Calculated properties

## rutile stannic oxide in P4₂/mnm, Va_O-N_O complex, charge state +2, total spin 1/2, approximate point group C2v
r2SCAN on HSE06 geometries results
net spin on all the N atoms: 0.92 electrons
net spin on all the O atoms: 0.11 electrons
net spin on all the Sn atoms: -0.03 electrons

## In-Ga-O in the amorphous phase (In:Ga at. ratio 3:1), O atom (bonded to 4 In; 3.47 Å from the defect) at an O vacancy (charge 0; the missing O was bonded to 3 In and 1 Ga; nearest metals Ga at 1.6 Å, In at 1.9 Å, In at 2.4 Å, In at 2.5 Å and In at 3.7 Å)
HSE06 on r2SCAN geometries results
remark: such values missed their lab check; a learned potential made the glass
quadrupole coupling C_Q of ¹⁷O: -1.59 MHz